Within DFT (LDA), HfZr2Ga3Al6 [Fmmm] (remark: doubtful: it includes the strain energy of another functional's geometry) is found to have a HfGaAl2–ZrGaAl2 mixing energy (I4/mmm endmembers as reference) of 0.168 meV/atom.